Sr2CoO3 (space group P42/mcm)
functional: r2SCAN meta-GGA
strain at the best match to Ni(001) that keeps its symmetry: 5.8 %
smallest cell that fits Ni(001) within 2%: 54 Å²
strain at the best simple match to Ni(001) that keeps its symmetry: 5.8 %
strain at the best simple match to Ni(001): 5.8 %